DFT results

According to r²SCAN, an In atom (bonded to 5 O at 2.07 to 2.25 Å) in amorphous InGaZnO4 of low density (4.75 g/cm³) (defect-free, quenched sample 7) (remark: such values missed their lab check, which had only other elements; a learned potential made the glass) has a ¹¹⁵In C_Q of -266 MHz and a quadrupolar asymmetry parameter η_Q of 0.26. According to PBEsol ΔSCF on r2SCAN+rVV10 geometries, an O atom (in a molecule with no bond to the surface; bonded to H and S; donating an H bond to O) of intact adsorbed MeSO3H on amorphous SiO2 with 4.1 OH per nm² (coverage 0.69 per nm²) (remark: its lab check passed, but had no case like this; one small patch, and a learned potential made the glass; the surface is metastable, as it has a lower form) has a binding energy E_b of the oxygen 1s level with respect to the vacuum level of the surface without adsorbates (calibrated to one measured line) of 539.05 eV and a ΔE_B(O 1s) relative to the substrate line of 0.88 eV.